First-principles data

DFT-r2SCAN predicts that dissolved In in TaN in P-6m2 (rich limits set by the pure elements or spontaneous vacancies, ignoring other compounds) (remark: this method missed its lab check; may not be converged with the cell's size; this route is in doubt) has a Ta-rich equilibrium activation enthalpy of diffusion via V_N, with its most stable site as the zero of energy of 11.65 eV and an activation energy for N-vacancy-mediated diffusion at equilibrium under N-rich conditions, referenced to the most stable site of 19.62 eV.